Simulation summary

* Ti2As in Pnma, Sn substituting for As, 1 in 8: DFT-r2SCAN electronic density of states near the Fermi level (within about 0.4 eV) 0.824 states/eV per atom
* trigonal Mo2Ti2S5Te3 in P3m1, neutral vacant tellurium site (Va_Te) (site 3 of 3), simulation box of 36 atoms: DFT-HSE06 electronic density of states near the Fermi level (within about 0.4 eV) 0.231 states/eV per atom
* Ni3Sb2As2 in P21/c: DFT-PBEsol electronic density of states near the Fermi level (within about 0.4 eV) 0.510 states/eV per atom, arithmetic mean of the Voigt and Reuss shear moduli 44.59 GPa, Young's modulus (Voigt–Reuss–Hill average) 118.9 GPa, Poisson's ratio (Voigt–Reuss–Hill average) 0.333, polycrystalline longitudinal sound velocity 4.695 km/s, transverse wave speed cT in a polycrystalline solid 2.350 km/s
* orthorhombic GaCu6Mn in Amm2: DFT-PBEsol electronic density of states near the Fermi level (within about 0.4 eV) 0.412 states/eV per atom, maximum atom-resolved spin moment 3.607 μB
* Heusler AlCu2Ti, titanium-site hafnium (Hf_Ti), 1 of 8 replaced: DFT (LDA) electronic density of states near the Fermi level (within about 0.4 eV) 0.439 states/eV per atom
* tetragonal RhNb5Ta2 in I4/mmm, neutral vacant tantalum site (Va_Ta), simulation box of 32 atoms: SCAN+rVV10 electronic density of states near the Fermi level (within about 0.4 eV) 0.873 states/eV per atom
* monoclinic Mo2TiHf5N8 in P2/m: DFT-PBEsol electronic density of states near the Fermi level (within about 0.4 eV) 0.426 states/eV per atom
* hexagonal CuYMg in P-62m, yttrium-site lutetium (Lu_Y), Lu doping level: 11.1%: DFT-HSE06 electronic density of states near the Fermi level (within about 0.4 eV) 0.705 states/eV per atom
* trigonal Zn2Ag2Sr3P4 in P-3m1: DFT-HSE06 electronic density of states near the Fermi level (within about 0.4 eV) 0.030 states/eV per atom
* monoclinic Ga6NAs4Sb in Cm, neutral vacant arsenic site (Va_As) (site 4 of 4), simulation box of 36 atoms: DFT-HSE06 electronic density of states near the Fermi level (within about 0.4 eV) 0.107 states/eV per atom
* orthorhombic Pd4ScLa2Sb3 in C222, lanthanum-site potassium (K_La), 1 of 6 replaced: DFT-r2SCAN electronic density of states near the Fermi level (within about 0.4 eV) 0.494 states/eV per atom
* tetragonal Ga2Co2Sr in I4/mmm: DFT-PBEsol electronic density of states near the Fermi level (within about 0.4 eV) 0.636 states/eV per atom